DFT-PBE predicts that ordered Ge₀.₅SiSn₀.₅C (Cm) ((100)-plane biaxial strain: +1.5%) has a calculated electronic band gap of 0.00 eV. DFT-PBEsol gives M′-type neodymium tantalate ((010)-plane biaxial strain: -2%) a longest Ta–neighbour distance in the first coordination sphere of 2.150 Å and a strain along the (010) plane normal of 2.089 %. DFT-PBEsol predicts that CoPdSi₂ (P2₁) ((001)-plane biaxial strain: +1%) has a N(E) within ~0.2 eV of E_F of 0.450 states/eV per atom. Stillinger-Weber (force field) predicts that a two-dimensional crystal of ordered W₀.₅Mo₀.₅Te₂ (remark: without LO-TO splitting) has a highest-frequency Γ mode without LO–TO splitting of 315 cm^-1.